DFT (r2SCAN) run on HfOsSi in Ima2, no. 46 finished: Hf 5d orbital occupancy per atom = 3.1, occupied Hf 5d band center relative to the Fermi level = -3.20 eV, Os 5d orbital occupancy per atom = 7.1, occupied Os 5d band center relative to the Fermi level = -3.04 eV, Si 3p orbital occupancy per atom = 2.9, occupied Si 3p band center relative to the Fermi level = -4.21 eV
r²SCAN+rVV10 run on Tl2TbBiSe4 in P2/m, no. 10 finished: Tl 6s orbital occupancy per atom = 1.9, normalized first moment of the occupied Tl 6s projected density of states about the VBM = -4.87 eV, Tl 6p orbital occupancy per atom = 1.0, Tb 5d orbital occupancy per atom = 1.8, Bi 6s orbital occupancy per atom = 2.0, normalized first moment of the occupied Bi 6s projected density of states about the VBM = -10.63 eV
DFT (r2SCAN) run on CaYMn4Ge4 in P4/mmm, no. 123 finished: Ge 4p orbital occupancy per atom = 3.5, occupied Ge 4p band center relative to the Fermi level = -3.17 eV
DFT (r2SCAN) run on La6Ru2RhPt in R3, no. 146 finished: Rh 4d orbital occupancy per atom = 8.4, occupied Rh 4d band center relative to the Fermi level = -2.61 eV, Pt 5d orbital occupancy per atom = 8.9, occupied Pt 5d band center relative to the Fermi level = -3.77 eV
DFT (r2SCAN) run on In5Sb in P-62m, no. 189 finished: Sb 5p orbital occupancy per atom = 3.1, occupied Sb 5p band center relative to the Fermi level = -2.92 eV
DFT (r2SCAN) run on Sc2Ir5Sb in Pbam, no. 55 finished: Sb 5p orbital occupancy per atom = 3.4, occupied Sb 5p band center relative to the Fermi level = -5.10 eV
DFT (r2SCAN) run on Zr3Rh2Ga4 in P-6, no. 174 finished: Zr 4d orbital occupancy per atom = 2.9, occupied Zr 4d band center relative to the Fermi level = -2.29 eV, Rh 4d orbital occupancy per atom = 8.3, occupied Rh 4d band center relative to the Fermi level = -2.99 eV, Ga 4s orbital occupancy per atom = 1.1, occupied Ga 4s band center relative to the Fermi level = -7.01 eV
DFT (r2SCAN) run on Mg5Ga4Ge in P4/mmm, no. 123 finished: Ge 4p orbital occupancy per atom = 3.4, occupied Ge 4p band center relative to the Fermi level = -3.26 eV
r²SCAN+U run on NaInPu2Cl8 in P2/m, no. 10 finished: Cl 3p orbital occupancy per atom = 5.4, normalized first moment of the occupied Cl 3p projected density of states about the VBM = -3.03 eV
DFT (r2SCAN) run on TiIrGe in P-62c, no. 190 finished: Ti 3d orbital occupancy per atom = 2.8, occupied Ti 3d band center relative to the Fermi level = -2.36 eV, Ir 5d orbital occupancy per atom = 8.0, occupied Ir 5d band center relative to the Fermi level = -3.53 eV, Ge 4s orbital occupancy per atom = 1.4, occupied Ge 4s band center relative to the Fermi level = -9.73 eV
DFT (r2SCAN) run on SrLaRh2Ga4 in Amm2, no. 38 finished: Ga 4s orbital occupancy per atom = 1.2, occupied Ga 4s band center relative to the Fermi level = -6.53 eV, Ga 4p orbital occupancy per atom = 2.1, occupied Ga 4p band center relative to the Fermi level = -2.76 eV
DFT (r2SCAN) run on SrIrGa3 in Cmcm, no. 63 finished: Ir 5d orbital occupancy per atom = 8.2, occupied Ir 5d band center relative to the Fermi level = -2.41 eV, Ga 4s orbital occupancy per atom = 1.2, occupied Ga 4s band center relative to the Fermi level = -6.25 eV, Ga 4p orbital occupancy per atom = 2.2, occupied Ga 4p band center relative to the Fermi level = -3.02 eV
DFT (r2SCAN) run on EuMgCd in P-62m finished: Eu 5d orbital occupancy per atom = 2.1, occupied Eu 5d band center relative to the Fermi level = -1.61 eV, Eu 4f orbital occupancy per atom = 6.9, occupied Eu 4f band center relative to the Fermi level = -0.39 eV, Cd 4d orbital occupancy per atom = 9.9, occupied Cd 4d band center relative to the Fermi level = -9.04 eV
DFT (r2SCAN) run on Sc4IrPd2Zn in R-3m finished: Zn 3d orbital occupancy per atom = 9.9, occupied Zn 3d band center relative to the Fermi level = -7.40 eV
DFT (r2SCAN) run on SrPbBr2F2 in P4mm, no. 99 finished: Pb 6s orbital occupancy per atom = 1.9, normalized first moment of the occupied Pb 6s projected density of states about the VBM = -5.69 eV, Pb 6p orbital occupancy per atom = 0.9, normalized first moment of the occupied Pb 6p projected density of states about the VBM = -2.91 eV, Br 4p orbital occupancy per atom = 5.6, normalized first moment of the occupied Br 4p projected density of states about the VBM = -1.01 eV
r²SCAN+rVV10 run on KCuPuSeS2 in P21/m, no. 11 finished: K 3p orbital occupancy per atom = 6.0, occupied K 3p band center relative to the Fermi level = -13.86 eV, Cu 3d orbital occupancy per atom = 9.7, occupied Cu 3d band center relative to the Fermi level = -2.27 eV, Pu 6d orbital occupancy per atom = 2.4, Pu 5f orbital occupancy per atom = 5.1
DFT (r2SCAN) run on Y2Ni4AlGe3 in P-4m2, no. 115 finished: Ge 4s orbital occupancy per atom = 1.4, occupied Ge 4s band center relative to the Fermi level = -9.29 eV, Ge 4p orbital occupancy per atom = 3.1, occupied Ge 4p band center relative to the Fermi level = -3.49 eV
DFT (r2SCAN) run on Ta2ZnC in P63/mmc finished: Ta 5d orbital occupancy per atom = 4.0, occupied Ta 5d band center relative to the Fermi level = -3.26 eV, Zn 3d orbital occupancy per atom = 9.9, occupied Zn 3d band center relative to the Fermi level = -6.99 eV, C 2p orbital occupancy per atom = 3.3, occupied C 2p band center relative to the Fermi level = -5.16 eV
DFT (r2SCAN) run on CaIn2ZrO6 in R3, no. 146 finished: In 5s orbital occupancy per atom = 0.6, normalized first moment of the occupied In 5s projected density of states about the VBM = -4.56 eV, In 5p orbital occupancy per atom = 0.7, normalized first moment of the occupied In 5p projected density of states about the VBM = -2.65 eV, Zr 4d orbital occupancy per atom = 1.7, normalized first moment of the occupied Zr 4d projected density of states about the VBM = -2.63 eV
DFT (r2SCAN) run on Na2S2O6·2H2O in Pnma, no. 62 finished: H 1s orbital occupancy per atom = 0.4, normalized first moment of the occupied H 1s projected density of states about the VBM = -6.14 eV, S 3p orbital occupancy per atom = 1.8, normalized first moment of the occupied S 3p projected density of states about the VBM = -6.13 eV, O 2p orbital occupancy per atom = 4.9, normalized first moment of the occupied O 2p projected density of states about the VBM = -2.64 eV
DFT (r2SCAN) run on Y2Nb4Al3C3 in C2/c finished: C 2p orbital occupancy per atom = 3.1, occupied C 2p band center relative to the Fermi level = -3.83 eV
DFT (r2SCAN) run on GaF3 in Im-3 finished: Ga 4s orbital occupancy per atom = 0.4, normalized first moment of the occupied Ga 4s projected density of states about the VBM = -5.24 eV, Ga 4p orbital occupancy per atom = 0.6, normalized first moment of the occupied Ga 4p projected density of states about the VBM = -2.93 eV, F 2p orbital occupancy per atom = 5.6, normalized first moment of the occupied F 2p projected density of states about the VBM = -1.36 eV
r²SCAN+U run on CaNi2O4 in C2/c, no. 15 finished: Ni 3d orbital occupancy per atom = 8.1, normalized first moment of the occupied Ni 3d projected density of states about the VBM = -3.44 eV, O 2p orbital occupancy per atom = 5.1, normalized first moment of the occupied O 2p projected density of states about the VBM = -2.86 eV
r²SCAN+rVV10 run on Tl2LaCeS4 in P2/m, no. 10 finished: Tl 6s orbital occupancy per atom = 1.9, normalized first moment of the occupied Tl 6s projected density of states about the VBM = -5.26 eV, Tl 6p orbital occupancy per atom = 0.9, La 5d orbital occupancy per atom = 1.7, La 4f orbital occupancy per atom = 0.2, normalized first moment of the occupied La 4f projected density of states about the VBM = -2.57 eV
DFT (r2SCAN) run on Y3RhPtIn3Ge in P-6, no. 174 finished: In 5s orbital occupancy per atom = 1.1, occupied In 5s band center relative to the Fermi level = -6.00 eV, In 5p orbital occupancy per atom = 2.2, occupied In 5p band center relative to the Fermi level = -2.82 eV, Ge 4s orbital occupancy per atom = 1.3, occupied Ge 4s band center relative to the Fermi level = -8.57 eV
DFT (r2SCAN) run on AcHgIO6 in P312 finished: Hg 5d orbital occupancy per atom = 9.9, normalized first moment of the occupied Hg 5d projected density of states about the VBM = -4.83 eV, Ac 6d orbital occupancy per atom = 1.0, normalized first moment of the occupied Ac 6d projected density of states about the VBM = -3.34 eV, Ac 5f orbital occupancy per atom = 0.4, normalized first moment of the occupied Ac 5f projected density of states about the VBM = -2.74 eV
r²SCAN+rVV10 run on RbKSiS3 in C2/m, no. 12 finished: Rb 4p orbital occupancy per atom = 6.0, normalized first moment of the occupied Rb 4p projected density of states about the VBM = -9.92 eV, K 3p orbital occupancy per atom = 6.0, normalized first moment of the occupied K 3p projected density of states about the VBM = -12.73 eV, Si 3p orbital occupancy per atom = 2.2, S 3p orbital occupancy per atom = 4.9
DFT (r2SCAN) run on RbPbScF6 in Imma, no. 74 finished: Sc 3d orbital occupancy per atom = 1.0, normalized first moment of the occupied Sc 3d projected density of states about the VBM = -3.68 eV, F 2p orbital occupancy per atom = 5.6, normalized first moment of the occupied F 2p projected density of states about the VBM = -2.75 eV
r²SCAN+rVV10 run on AgSbSe2 in Cm, no. 8 finished: Ag 4d orbital occupancy per atom = 9.9, occupied Ag 4d band center relative to the Fermi level = -3.59 eV, Sb 5s orbital occupancy per atom = 1.8, occupied Sb 5s band center relative to the Fermi level = -9.19 eV, Sb 5p orbital occupancy per atom = 2.6, Se 4p orbital occupancy per atom = 4.6
DFT (r2SCAN) run on Rb2Li3GaO4 in Ibam, no. 72 finished: Rb 4p orbital occupancy per atom = 5.9, normalized first moment of the occupied Rb 4p projected density of states about the VBM = -9.88 eV, Ga 4s orbital occupancy per atom = 0.5, normalized first moment of the occupied Ga 4s projected density of states about the VBM = -4.36 eV, Ga 4p orbital occupancy per atom = 0.9, normalized first moment of the occupied Ga 4p projected density of states about the VBM = -2.31 eV
DFT (r2SCAN) run on Ba2SrGe12O27 in C2 finished: Ba 5p orbital occupancy per atom = 5.9, normalized first moment of the occupied Ba 5p projected density of states about the VBM = -9.93 eV, Ge 4s orbital occupancy per atom = 0.6, normalized first moment of the occupied Ge 4s projected density of states about the VBM = -7.16 eV, Ge 4p orbital occupancy per atom = 1.0, normalized first moment of the occupied Ge 4p projected density of states about the VBM = -3.99 eV
DFT (r2SCAN) run on IrGa2Al6 in P-62m finished: Ir 5d orbital occupancy per atom = 8.2, occupied Ir 5d band center relative to the Fermi level = -3.71 eV, Ga 4s orbital occupancy per atom = 1.0, occupied Ga 4s band center relative to the Fermi level = -6.53 eV, Ga 4p orbital occupancy per atom = 2.4, occupied Ga 4p band center relative to the Fermi level = -3.48 eV